First-principles data

1. CrNi5 in P4/mmm, (110) surface, 6.9 Å film: MEAM (force field) surface formation energy 1.9 J/m2
2. SrMg4 in I4/m, (100) surface, 10.8 Å film: r²SCAN (remark: doubtful: the cells may differ in a second way, such as a distortion that only some of them made, so their differences needn't come from the stated change) surface formation energy 0.5 J/m2
3. monoclinic Co2La6N (010) in C2/m, no. 12, 3.8 Å slab: GGA-PBEsol surface formation energy 0.8 J/m2
4. orthorhombic Co5FeZr6 (010) in Cmmm, no. 65, 6.7 Å slab: r²SCAN surface formation energy 2.0 J/m2
5. monoclinic Rh3Ir7 (010) in C2/m, no. 12, 7.6 Å slab: GGA-PBEsol surface formation energy 3.3 J/m2
6. tetragonal Ga2In2BAs5 (100) in I-4m2, no. 119, 5.9 Å slab: r²SCAN surface formation energy 0.7 J/m2
7. tetragonal ZnRu5Nb4 (110) in P4/mmm, no. 123, 8.9 Å slab: r2SCAN+D3(BJ)-ATM surface formation energy 2.3 J/m2
8. hexagonal AlGaSc4N2 (11-20) in P-6m2, no. 187, 4.8 Å slab: PET-OMAD-S (machine-learned potential) surface formation energy 1.7 J/m2
9. tetragonal PdIr2Si2 (100) in P4/mbm, no. 127, 10.5 Å slab: HSE (remark: doubtful: it includes the strain energy of another functional's geometry) surface formation energy 2.3 J/m2
10. orthorhombic Mn5Ge (100) in Cmmm, no. 65, 5.6 Å slab: r²SCAN (remark: doubtful: it includes the strain energy of another functional's geometry) surface formation energy 2.5 J/m2
11. NbAsO5 in P4/n, (100) surface, 13.2 Å film: PET-OMat-S (machine-learned potential) surface formation energy 0.9 J/m2
12. trigonal AlZnNi4Hf2 (10-10) in P-3m1, no. 164, 7.0 Å slab: r²SCAN surface formation energy 2.6 J/m2
13. Mg5Cu in P-62m, (10-10) surface, 9.2 Å film: EAM (force field) surface formation energy 0.5 J/m2
14. tetragonal RuTa8 (100) in I4/mmm, no. 139, 9.7 Å slab: HISS (remark: doubtful: it includes the strain energy of another functional's geometry) surface formation energy 3.2 J/m2
15. tetragonal SnGaAu2La (100) in P4/nmm, no. 129, 6.8 Å slab: MACE-MPA-0 (machine-learned potential) surface formation energy 0.8 J/m2
16. hexagonal Al3PAs2 (10-10) in P63mc, no. 186, 10.3 Å slab: HSE surface formation energy 0.8 J/m2
17. trigonal CoIrLaO6 (11-20) in P312, no. 149, 5.0 Å slab: HSE (remark: doubtful: it includes the strain energy of another functional's geometry) surface formation energy 0.7 J/m2
18. MgPb4S4Se in Imm2, (100) surface, 8.1 Å film: LDA surface formation energy 0.6 J/m2
19. orthorhombic Ir2YB2 (010) in Fddd, no. 70, 6.9 Å slab: GGA-PBEsol surface formation energy 2.1 J/m2
20. tetragonal AlZn2La3 (110) in P4/mmm, no. 123, 5.2 Å slab: r²SCAN surface formation energy 0.8 J/m2
21. trigonal Bi5Au3Sb (10-10) in P31m, no. 157, 17.6 Å slab: GGA-PBEsol surface formation energy 0.5 J/m2
22. tetragonal BiMnO4 (110) in I41/amd, no. 141, 5.1 Å slab: SevenNet-0 (machine-learned potential) surface formation energy 0.4 J/m2
23. trigonal GaIrBaO6 (11-20) in P312, no. 149, 10.4 Å slab: LDA (remark: doubtful: it includes the strain energy of another functional's geometry) surface formation energy 0.8 J/m2
24. orthorhombic TaCa2Na3O6 (001) in Fddd, no. 70, 14.6 Å slab: GGA-PBEsol surface formation energy 1.0 J/m2
25. tetragonal SrTe3 (100) in P-421m, no. 113, 7.8 Å slab: LDA (remark: doubtful: it includes the strain energy of another functional's geometry) surface formation energy 0.2 J/m2
26. tetragonal Ag4PdCa5 (110) in P4/mmm, no. 123, 10.2 Å slab: HSE (remark: doubtful: it includes the strain energy of another functional's geometry) surface formation energy 0.6 J/m2
27. tetragonal K4H3F (100) in I4/mmm, no. 139, 5.5 Å slab: GGA-PBEsol surface formation energy 0.2 J/m2
28. BaRhPt2Ga4 in R-3m, (10-10) surface, 6.1 Å film: HISS (remark: doubtful: it includes the strain energy of another functional's geometry) surface formation energy 1.2 J/m2
29. Ti2VSi2Ge in Cmmm, (010) surface, 12.8 Å film: PET-OMat-S (machine-learned potential) surface formation energy 1.0 J/m2
30. tetragonal In2ScY2 (100) in P4/mbm, no. 127, 15.6 Å slab: PET-MAD-S 1.6 (machine-learned potential) surface formation energy 1.4 J/m2
31. hexagonal GaMo4GeC2 (11-20) in P-6m2, no. 187, 7.7 Å slab: PET-OMAD-S (machine-learned potential) surface formation energy 2.3 J/m2
32. rhombohedral Pd2Mo (0001) in R-3m, no. 166, 20.2 Å slab: LDA (VWN) (remark: doubtful: it includes the strain energy of another functional's geometry) surface formation energy 1.5 J/m2